DFT results

Sc<sub>5</sub>AgZn<sub>4</sub> (P4/mmm, no. 123)
functional: DFT-r2SCAN
resistivity–mean free path product along the worst axis: 15.6 ×10⁻¹⁶ Ω m²

BaPtCu<sub>2</sub> (R3m, no. 160)
functional: DFT-r2SCAN
resistivity–mean free path product along the worst axis: 35.2 ×10⁻¹⁶ Ω m²